At the r2SCAN+SOC level, neutral antisite Ge on the Sn sublattice (next to 4 Ge) in ordered Sn0.25Si0.25Ge0.5 (Amm2, no. 38) (32-atom cell, from the pure elements) (remark: doubtful: it includes the strain energy of another functional's geometry) shows a formation energy of -0.02 eV.

At the PBEsol level, neutral antisite Si on the Mg sublattice (site 2 of 2) in YMg2Si2 (P4/mmm, no. 123) (30-atom cell, from the pure elements) shows a formation energy of 0.87 eV.